Computed values

[r2SCAN+SOC] Fe3As (P63/mmc): net moment = 2.0 μB per atom